| Crystal | Space group | Case | Theory | Remark | Calculated E_gap [eV] |
|---|---|---|---|---|---|
| Al₄ScY₅ | No. 123 | - | HSE06 hybrid DFT | - | 0.0 |
| Bi₂Ca₃HNa | No. 71 | (100)-oriented surface, 4.6 Å film | HSE06 hybrid DFT | - | 1.4 |
| Ba2La4As3N2 | I4/mmm | (101) surface, 4.8 Å film | HISS | - | 0.0 |
| CaYPd4Al2 | P-6m2 | (11-20) surface, 10.8 Å film | HSE12s | - | 0.0 |
| Cd₆S₂Se₃Te | No. 157 | (10-10)-oriented surface, 6.4 Å film | HSE12s | - | 2.7 |
| GaMg₄Zn | - | (110) slab, about 12 Å thick, with In for the outermost Ga | r2SCAN meta-GGA | - | 0.0 |
| ordered Mg₂Hf₀.₅Zr₀.₅Pb | No. 123 | - | LAK | - | 0.0 |
| CrMnV₄ | No. 123 | (110)-oriented surface, 6.1 Å film | DFT-LDA | - | 0.0 |
| ordered Mg₀.₄Cd₀.₃Hg₀.₃S₀.₂Se₀.₈ | No. 6 | - | WC | - | 0.3 |
| Hf6MnZn5 | Immm | (001) surface, 6.8 Å film | HISS | - | 0.0 |
| MgTl2SiTeSe3 | Cm | - | AM05 | - | 0.7 |
| NbO₄Ti | No. 51 | (100)-oriented surface, 7.8 Å film | r2SCAN meta-GGA | - | 0.0 |
| CHf₆N₅ | No. 12 | (100)-oriented surface, 20.3 Å film | r2SCAN meta-GGA | - | 0.0 |
| BeNaP | No. 129 | (100)-oriented surface, 9.4 Å film | vdW-DF3-opt1 | - | 1.1 |
| Si₄TiW | No. 12 | (001)-oriented surface, 14.1 Å film | r2SCAN meta-GGA | - | 0.0 |
| HfPd2P2 | P-3m1 | (11-20) surface, 3.9 Å film | DFT (PBEsol) | - | 0.0 |
| Al₂GaNi₄Y | No. 166 | - | HSEsol | - | 0.0 |
| AlAs₂Zr₆ | No. 189 | (10-10)-oriented surface, 6.3 Å film | r2SCAN meta-GGA | - | 0.0 |
| InGaSSe | Pmn21 | (100) surface, 7.7 Å film | HSE06+D3(BJ) | - | 1.9 |
| BiInSn | No. 107 | (100)-oriented surface, 3.6 Å film | HSEsol | - | 0.0 |
| S₁₀SnW₄ | No. 8 | 2D slab, 2 layers | HSE06+D3(BJ) | - | 0.2 |
| Pt₄Rh | No. 166 | (10-11)-oriented surface, 9.5 Å film | DFT (PBEsol) | - | 0.0 |
| In2Al2BAs5 | R3m | (11-20) surface, 4.0 Å film | r2SCAN+D3(BJ)-ATM | - | 1.7 |
| Au₅Pd₄ | No. 139 | (100)-oriented surface, 4.3 Å film | HSE06 hybrid DFT | - | 0.0 |
| CoFe₆Mn₃Ni₆ | No. 107 | - | DFT (PBEsol) | - | 0.0 |
| Se₃Ta₂ | No. 11 | - | HSE12 | - | 0.0 |
| AuGdSn | No. 186 | (10-10)-oriented surface, 4.0 Å film | HISS | - | 0.0 |
| BiCuMnSe₃ | No. 11 | (010)-oriented surface, 3.9 Å film | HSE06 hybrid DFT | not the ground state | 1.6 |
| AuNb₅Pd₄ | No. 123 | - | HISS | - | 0.0 |
| NbV₄W₅ | No. 123 | - | DFT (PBEsol) | - | 0.0 |
| ordered Cd₀.₂₅Zn₀.₅Hg₀.₂₅S₀.₂₅Te₀.₇₅ | No. 38 | - | DFT (PBEsol) | doubtful: the gap is so narrow that the bands may be crossed or inverted | 0.0 |
| Co₃Ni | No. 221 | (111)-oriented surface, 4.0 Å film | HSE06 hybrid DFT | - | 0.0 |